{"formula": "CoF6InTl", "sg": "C2/m, no. 12", "xc": "r²SCAN+U", "electrons per atom (filled shells, In 5s)": 0.4, "band centre from the valence band top (filled shells, In 5s) [eV]": -6.75, "electrons per atom (filled shells, In 5p)": 0.5, "band centre from the valence band top (filled shells, In 5p) [eV]": -5.06, "electrons per atom (filled shells, F 2p)": 5.6, "band centre from the valence band top (filled shells, F 2p) [eV]": -4.05}
{"formula": "C12H8O3S", "sg": "P-1", "xc": "r²SCAN+rVV10", "energy above hull [meV/atom]": 269, "cohesive energy [eV/atom]": 5.28, "density [g/cm³]": 1.63}
{"formula": "AcAg5Ra2S6", "sg": "C2/m, no. 12", "xc": "r²SCAN+rVV10", "electrons per atom (filled shells, Ag 4d)": 9.8, "band centre from the valence band top (filled shells, Ag 4d) [eV]": -3.56, "electrons per atom (filled shells, Ac 6d)": 2.0, "electrons per atom (filled shells, Ac 5f)": 0.5, "band centre from the valence band top (filled shells, Ac 5f) [eV]": -2.42, "electrons per atom (filled shells, S 3p)": 5.0}
{"formula": "Sc4Ru7As6", "sg": "Im-3m", "xc": "r2SCAN", "volume [Å³/atom]": 16}
{"formula": "Fr2S2SnTe", "sg": "C2/m, no. 12", "xc": "r²SCAN+rVV10", "electrons per atom (filled shells, Sn 5s)": 1.2, "band centre from the valence band top (filled shells, Sn 5s) [eV]": -7.96, "electrons per atom (filled shells, Sn 5p)": 2.1, "electrons per atom (filled shells, Te 5s)": 1.8, "band centre from the valence band top (filled shells, Te 5s) [eV]": -9.76, "electrons per atom (filled shells, Te 5p)": 4.8}
{"formula": "AuPdTa6", "sg": "Pm-3, no. 200", "xc": "r2SCAN", "reflectance (450 nm) [%]": 61, "reflectance (550 nm) [%]": 63, "reflectance (633 nm) [%]": 62, "reflectance (650 nm) [%]": 62}
{"formula": "LaSnSb2", "sg": "P4/mmm", "xc": "r²SCAN+rVV10", "states at the Fermi level per eV per atom of its element (La 5d)": 0.40, "states at the Fermi level per eV per atom of its element (La 4f)": 0.18, "states at the Fermi level per eV per atom of its element (Sn 5s)": 0.088, "states at the Fermi level per eV per atom of its element (Sn 5p)": 0.44, "states at the Fermi level per eV per atom of its element (Sb 5s)": 0.042, "states at the Fermi level per eV per atom of its element (Sb 5p)": 0.50}
{"formula": "Ba3O6Po", "sg": "P2_1/c, no. 14", "xc": "r2SCAN", "distance to the next valence band [eV]": 0.00}
{"formula": "AtBr5Cs6", "sg": "C2/m, no. 12", "xc": "r²SCAN+rVV10", "mean Bader charge (Cs) [e]": 0.83, "mean Bader charge (At) [e]": -0.77, "mean Bader charge (Br) [e]": -0.84}
{"formula": "TlCuSb2S4", "sg": "Cmcm", "xc": "r2SCAN", "mean Bader charge (Tl) [e]": 0.65, "mean Bader charge (Cu) [e]": 0.51, "mean Bader charge (Sb) [e]": 1.27, "mean Bader charge (S) [e]": -0.93}
{"formula": "AuGa2Ti", "sg": "P4/mmm, no. 123", "xc": "r2SCAN", "states at the Fermi level per eV per atom of its element (Ti 3d)": 1.22, "states at the Fermi level per eV per atom of its element (Au 5d)": 0.15, "states at the Fermi level per eV per atom of its element (Ga 4s)": 0.028, "states at the Fermi level per eV per atom of its element (Ga 4p)": 0.16}
{"formula": "hexagonal BaBr2", "sg": "P-62m, no. 189", "xc": "r²SCAN+rVV10", "shear modulus [GPa]": 14.5, "Young's modulus [GPa]": 38.0, "Poisson ratio": 0.31, "density [g/cm³]": 4.92, "hydrostatic bulk modulus [GPa]": 33.1, "universal anisotropy index": 0.13, "measured": "BaBr2 (Pnma): density 4781 kg/m³ (297 K), bulk modulus 38.6 GPa"}
{"formula": "Hf6O", "sg": "P-31m, no. 162", "xc": "r2SCAN", "absorption of a small sphere in water (400 to 700 nm) [μm²/μm³]": 12, "absorption of a small sphere in water (700 to 1350 nm) [μm²/μm³]": 4.8}
{"formula": "AuNbSe2", "sg": "P6_3/mmc, no. 194", "xc": "HSE06", "computed band gap with spin-orbit coupling [eV]": 0.00}
{"formula": "CsOPS2", "sg": "Immm, no. 71", "xc": "r²SCAN+rVV10", "mean Bader charge (Cs) [e]": 0.85, "mean Bader charge (P) [e]": 2.79, "mean Bader charge (O) [e]": -1.55, "mean Bader charge (S) [e]": -1.05}
{"formula": "Mg4CuAg2", "sg": "R-3m", "xc": "r2SCAN", "reflectance (450 nm) [%]": 77, "reflectance (550 nm) [%]": 63, "reflectance (633 nm) [%]": 72, "reflectance (650 nm) [%]": 74}